Task: estimate the HLE16 result for a (100) thin film of BaMgAsF (about 11 Å thick (on the ordered crystal's own axes), with Bi for the outermost As).
Answer: calculated bandgap 1.03 eV

Task: estimate the HISS result for Cd2HgTe3 (Cc, No. 9).
Answer: calculated bandgap 1.27 eV

Q: What does HSE give for SrZn2 (P63/mmc, No. 194)?
A: The calculated bandgap is 0.00 eV.

Q: What does WC give for Y3RuGa3Ge2 (P-62m, No. 189)?
A: The calculated bandgap is 0.00 eV.

Task: estimate the LDA result for the (010) surface of CaCuIn2 (Cmcm) (10.6 Å film).
Answer: calculated bandgap 0.00 eV

Task: estimate the HSE06+D3(BJ) result for a sheet of Sb6S4Se2Te3 (Cm) (2 layers).
Answer: calculated bandgap 0.66 eV

Task: estimate the HSE result for NaCoNi2O6(010) surface (C2/m, No. 12) (12.5 Å film).
Answer: calculated bandgap 2.23 eV

Task: estimate the HSE result for Cs2Na2Tl2BiSb (Pm, No. 6).
Answer: calculated bandgap 0.65 eV

Task: estimate the HSE result for CaPt4Ge2(001) surface (P42/mnm, No. 136) (3.9 Å film).
Answer: calculated bandgap 0.00 eV

Task: estimate the HSE result for Fe8Al2Si (C2/m, No. 12).
Answer: calculated bandgap 0.00 eV

Task: estimate the LDA result for Cd4S3Se (C2/m, No. 12).
Answer: calculated bandgap 0.00 eV

Q: What does HSE give for CdHg4Se2Te3(100) surface (I-4m2, No. 119) (9.0 Å film)?
A: The calculated bandgap is 1.26 eV.

Q: What does HSEsol give for RhAsTe (Pca21, No. 29)?
A: The calculated bandgap is 0.95 eV.

Task: estimate the LDA result for HgZn4S2Te3(010) surface (Cm, No. 8) (4.1 Å film).
Answer: calculated bandgap 2.59 eV

Q: What does HSE03 give for VNiGa (P-6m2)?
A: The calculated bandgap is 0.00 eV.

Task: estimate the r²SCAN+SOC result for Sc3Ru2PdIn3(10-10) surface (P-62m, No. 189) (13.2 Å film).
Answer: calculated bandgap 0.00 eV